Calculated properties

InGaZnO<sub>4</sub> in a low-density amorphous state at 4.75 g/cm³, O atom (neighbours Ga at 1.87 Å (which has 4 O), In at 2.09 Å (6 O), In at 2.12 Å (5 O)), sample 5, generated by quenching, no defect introduced, smeared by 1 eV, energy axis anchored to the peak position measured for ZnO; r²SCAN with half a core hole (remark: not checked against measurements; a learned potential made the glass); maximum cross-section σ<sub>max</sub> of the 1st of 4 O K-edge absorption peaks: 0.89 Mb; cross section at the 2nd of 4 maxima in the O K-edge NEXAFS: 0.80 Mb; σ<sub>abs</sub> at the 3rd of 4 O K-edge peaks: 1.12 Mb; maximum cross-section of the 4th of 4 peaks in the O K-edge absorption spectrum: 0.38 Mb
a-Ga-Zn-O (cation ratio Ga:Zn = 1:1), O atom (neighbours Ga at 1.86 Å (which has 4 O), Ga at 1.90 Å (4 O), Ga at 1.90 Å (4 O)), sample 3, generated by quenching, no defect introduced, smeared by 1 eV, energy axis anchored to the peak position measured for ZnO; r²SCAN with a full core hole (remark: not checked against measurements; a learned potential made the glass); maximum cross-section σ<sub>max</sub> of the 1st of 2 O K-edge absorption peaks: 1.19 Mb; cross section at the 2nd of 2 maxima in the O K-edge NEXAFS: 1.28 Mb